monazite-type NdAsO4, start: r²SCAN | GW (G0W0 from r2SCAN) (remark: 4f levels left out) | computed band gap 7.1 eV
OsSbSe (space group P2_1/c) | HSE06 with spin-orbit coupling where it matters, averaged at 300 K, over all directions | mean hole mass in HSE06 1.13 mₑ
Al2Te4O11 (space group P2_1/c) | the study of doping limits (r2SCAN, against HSE06's band edges) | n-type doping limit below the conduction-band bottom 0.79 eV
calcite-type VBO3 | r2SCAN+U | formation energy -2.6 eV/atom
Sr16Sc7ZrW8O48 (space group P1) | r2SCAN+U (remark: the magnetic order is undecided) | net magnetic moment 0.1 μB/atom
MoAl2 (space group Cmcm) | r2SCAN | volume 15 Å³/atom
Zr2CoSi2 (space group C2/m), pair: Co Si | PET-OMATPES scaled to r2SCAN, in a cluster expansion on structures that the potential relaxed and DFT didn't | share of antisites at 1000 K by a learned potential's cluster expansion, scaled to DFT 0.0 % | ordering energy by a learned potential's cluster expansion, scaled to DFT 246 meV per atom
hexagonal antiperovskite Ba3BiN, (10-10)-oriented surface | r2SCAN | surface energy 0.4 J/m2
BaLaMgRuO6 (space group I-4), neutral La vacancy defect | r2SCAN | change of the net moment by a vacancy 0.52 μB
zincblende BP (space group F-43m), P-site Si | r2SCAN, against HSE06's band edges | defect's deepest level, from the nearer band edge 0.21 eV | dopant acceptor level above the valence-band top 0.21 eV
RhW23N48 (space group C222) | r2SCAN | density 5.58 g/cm³ | energy above competing phases 245 meV/atom | cohesive energy 6.02 eV/atom | states at Fermi level 0.12 per eV per atom
HgBeS2 (space group I-42d), (110)-oriented surface | HSE06, as a correction to r2SCAN+rVV10 | ionisation energy by HSE06 at the most stable face 6.45 eV | electron affinity by HSE06 3.80 eV
SrSbO2Cl (space group Cmcm) | r2SCAN+rVV10 | electrons' distance to the next band at their edge 1.11 eV | holes' least distance to the next band, among the states near their edge 1.03 eV | hole mass in the lightest direction 1.07 mₑ | distance from the holes' edge to the other spin's 0.00 eV | holes' distance to the next band at their edge 1.27 eV
RbHoTe2 (space group R-3m) | r2SCAN+rVV10 | density 5.75 g/cm³ | energy above competing phases -156 meV/atom
Pd2Au5Zn (space group Pbam) | r2SCAN | bulk modulus 158 GPa
Ag3InGa2Se6 (space group I-4), P interstitial | the study of a defect (r2SCAN+rVV10, against HSE06's band edges) | defect's formation energy in mid-gap, under the growth that favours it 2.20 eV | interstitial's formation energy in mid-gap, from its element 2.20 eV
AgHg2AlSe4 (space group I-42m), interstitial Co | the study of a defect (r2SCAN+rVV10, against HSE06's band edges) | defect's formation energy in mid-gap, under the growth that favours it 0.54 eV | interstitial's formation energy in mid-gap, from its element 0.40 eV
Be15InSi16As32 (space group I-4) | r2SCANh | formation energy -0.3 eV/atom
MgBeSi2P4 (space group I-4) | r2SCAN+rVV10 | density 2.37 g/cm³ | energy above competing phases 54 meV/atom | cohesive energy 4.12 eV/atom
Ba4RuO6 (space group R-3c) | r2SCAN | density 6.47 g/cm³ | energy above competing phases 2 meV/atom | cohesive energy 5.33 eV/atom
ZrGa2 (space group Cmmm) | r2SCAN+rVV10 | bulk modulus 113 GPa
CsSmW2O8 (space group C2/c) | r2SCAN | density 7.64 g/cm³ | energy above competing phases -23 meV/atom
La4Ir6O19 (space group I23), (100)-oriented surface | r2SCAN | surface energy 1.4 J/m2
Lu8Y7MnO24 (space group C2/m), (001)-oriented surface | r2SCAN | surface energy 1.1 J/m2
SrAu3Al3 (space group Pmmn) | r2SCAN | energy of the cheapest swap of two unlike atoms 0.78 eV
Ti5Te8 (space group C2/m), (010)-oriented surface | r2SCAN | work function 4.6 eV
Ba2TaO4 (space group I4/mmm), neutral O vacancy | r2SCAN | change of the net moment by a vacancy 0.00 μB
Ti4TaAl3 (space group I4/mcm), (411)-oriented surface | r2SCAN | surface energy 2.0 J/m2
Sr2SnBi2 (space group Immm) | r2SCAN | density 6.79 g/cm³ | energy above competing phases 54 meV/atom | cohesive energy 3.04 eV/atom | states at Fermi level 0.38 per eV per atom
ZrPd2Si2 (space group I4/mmm), (102)-oriented surface | r2SCAN | work function 4.2 eV
Ir3Ge7-type Mo3Sb7, treated as non-magnetic | r2SCAN+rVV10 | density 8.60 g/cm³ | cohesive energy 3.78 eV/atom | states at Fermi level 0.904 per eV per atom
Pt5Si2 (space group C2/c) | r2SCAN | formation energy -0.5 eV/atom